Calculated properties

Formula & Space group & Theory & 44 component of the elastic stiffness tensor in Voigt notation [GPa] & 55 component of the elastic stiffness tensor in Voigt notation [GPa] & 66 component of the elastic stiffness tensor in Voigt notation [GPa] \\
\hline
Sc$_{3}$Nb & Pmm2, #25 & r2SCAN meta-GGA & 35.8 & 37.4 & 33.6 \\